Calculated properties

rock-salt lead telluride (space group Fm-3m), In(Pb), 1 in 16 by mBJ -> theoretical energy gap between occupied and unoccupied states 0.000 eV
molybdenite (molybdenum disulfide) (space group P63/mmc), Sc(Mo), 1 in 8 by PBE0 (remark: doubtful: the moment doesn't fit the electron count, so bands are partly filled on this k-mesh) -> theoretical energy gap between occupied and unoccupied states 0.000 eV, net magnetic moment of the simulation cell (spin only) 2.5 μ_B, highest spin magnetic moment among all atomic sites 0.538 μ_B